First-principles data

Formula; Space group; System; Theory; Remark; Result
alpha-quartz SiO2; -; pair made of the Na interstitial and a C dopant on an O site, charge 0, spin 1/2, about C1 symmetry, nucleus: Na with 4 O at 2.07 to 2.34 Å, part of the defect, 4.84 Å from the atom with the most spin; DD-PBE0 on HSE06 geometries; -; "²³Na NQCC -7.17 MHz; Voronoi spin population of the atom 0.000 electrons"
GaP; -; Ca interstitial, in the most stable geometry along its diffusion pathway; HSE06; not checked against measurements; "trace of the relaxation volume tensor for q = +2, E_F at the VBM 26.6 Å³; defect relaxation volume in charge state +2 at E_F = E_CBM 20.2 Å³"
a-As2Se3; -; reaction As-Se + HCl → As-Cl + H-Se of one molecule with one As-Se bond, site selected as typical, As–Se distance 2.41 Å, first shell of 3 Se for the attacked As and 2 As for the leaving Se, As–Se–As = 93°; rev-vdW-DF2 on r2SCAN+rVV10 geometries; "not checked against measurements; a learned potential made the glass"; pre-reactive complex energy relative to the separated reactants (free molecule and empty glass) 0.77 eV
amorphous In2O3; -; O atom (bonded to 4 In at 2.11 to 2.24 Å), non-defective cell, melt-quench realization 7; LAK on r2SCAN geometries; "such values missed their lab check; a learned potential made the glass"; ¹⁷O quadrupolar coupling constant C_Q -1.28 MHz
N2O adsorbed on Ir(111) precovered with 7.8 Cl per nm²; -; 1.03 nm² cell; RPBE//rev-vdW-DF2; "the same calculation in rev-vdW-DF2 missed its lab check on clean surfaces; the search may have missed a lower arrangement of the layer; it binds differently on the clean surface"; ΔE_ads relative to the clean surface (positive = weaker adsorption) -0.20 eV
α-GeSe; Pnma; Cd dopant on a Ge site; DD-RSH-CAM; -; "shortest Cd–Se separation, defect charge 0 2.69 Å; Cd dopant offset from the lattice site at q = 0 0.45 Å; shortest Cd–Se separation, defect charge -1 2.76 Å; Cd dopant offset from the lattice site at q = -1 0.43 Å; shortest Cd–Se separation, defect charge -2 2.79 Å; Cd dopant offset from the lattice site at q = -2 0.48 Å"
a-InGaZnO (In:Ga:Zn = 2:1:2); -; "Ga atom (bonded to 4 O; 2.80 Å from the defect) at an O vacancy (charge +2; the missing O was bonded to 1 In, 1 Ga and 1 Zn; nearest metals Zn at 2.7 Å, Zn at 2.7 Å, Ga at 2.8 Å, In at 3.1 Å and Ga at 3.6 Å)"; r2SCAN; "not checked against measurements; a learned potential made the glass; includes a lasting rearrangement of the glass; without the cell's charged background, about 0.2 eV higher per unit of positive charge; with the core hole its sign may differ"; "initial-state Ga 1s core-level shift (CLS) from the mean Ga binding energy in the defect-free film 0.27 eV; Ga 1s binding energy shift without final-state effects, relative to the same atom in the absence of the defect 0.16 eV"
Ti-O bond breaking by aqueous H2O2 in the Ti(OH)3-OSi(OH)3 cluster model of Ti silicate without splitting the etchant's O-O bond; -; 3 additional explicit water molecules, 1 M etchant, pathway in which the metal first binds the incoming group; ωB97M-V/C-PCM//B3LYP-D4; "this method missed its lab check; the metal has fewer neighbors than in many solids, so may react far more easily than its film; the metal may hold too few waters; ωB97M-V's barriers on metals are below measured ones; forms with a further bridge, which can be much lower, were left out"; log10 k (Eyring, per bond, k in s⁻¹, 25 °C, 1 M etchant) 4.2
noncentrosymmetric orthorhombic Pca2₁ polymorph of Hf0.5Zr0.5O2; -; (101) thin film, in-plane biaxial strain -3%, one Hf16Zr16O64 quasirandom supercell, homogeneous ferroelectric switching along the Pbcm path in which O²⁻ penetrates the cation planes; r2SCAN+rVV10; not checked against measurements; "transition-state energy for polarization switching, relative to the initial polar state 110.6 meV per formula unit; spontaneous polarization P_s (half the switched charge along c) 64.9 μC/cm²; OOP spontaneous polarization 48.1 μC/cm²"
4H-SiC; -; pair made of the F interstitial and a missing Si atom, Si(h) site, total magnetization 0 μ_B (q = +1) and 1 μ_B (q = 0); r2SCAN; "the same atoms are lower as another defect; the spin is unsure; such values missed their lab check"; "reorganisation energy λ for q = +1, starting at the q = 0 equilibrium geometry 0.19 eV; S (q = +1, from the q = 0 geometry) 3.1; effective vibrational energy ħΩ of the charge +1 state along the +1/0 configuration coordinate 43 meV; reorganisation energy λ for q = 0, starting at the q = +1 equilibrium geometry 0.21 eV; S (q = 0, from the q = +1 geometry) 3.4; effective vibrational energy ħΩ of the charge 0 state along the +1/0 configuration coordinate 46 meV"
a-InGaZnO (In:Ga:Zn = 2:1:3); -; "O atom (of a hydroxyl; neighbours Ga at 2.04 Å (which has 5 O), Zn at 2.17 Å (6 O), In at 2.36 Å (5 O); H at 0.972 Å; 0.97 Å from the defect) at interstitial H (charge +1; as a hydroxyl; nearest metals Ga at 2.5 Å, In at 2.5 Å, Ga at 2.8 Å, Zn at 2.9 Å and In at 2.9 Å), 1 eV line broadening, absolute energy scale set by the measured peak of ZnO"; r2SCAN with half a core hole; "such values missed their lab check; a learned potential made the glass"; "leading-edge position of the O K-edge XAS at σ_abs = 0.25 Mb 533.58 eV; normalized first moment of the O K-edge XAS spectrum over 528–548 eV 539.95 eV; O K-edge XAS peak position (1st of 3 peaks) 534.7 eV; O K-edge absorption peak energy (2nd of 3 peaks) 537.2 eV; O K-edge absorption peak energy (3rd of 3 peaks) 541.9 eV"
amorphous indium gallium oxide with an atomic In:Ga ratio of 1:1; -; "In atom (with a share of the trapped electrons; neighbours O at 2.11, 2.15, 2.15, 2.26 and 2.47 Å; nearest metal Ga at 3.06 Å; 2.13 Å from the defect) at an O vacancy (charge 0; the missing O was bonded to 3 In and 1 Ga; nearest metals Ga at 1.6 Å, In at 2.1 Å, In at 2.3 Å, In at 2.6 Å and In at 3.2 Å)"; HSE06 ΔSCF on r2SCAN geometries; "not checked against measurements; a learned potential made the glass"; In 3d core-level shift (CLS) from the mean In binding energy in the pristine film -0.38 eV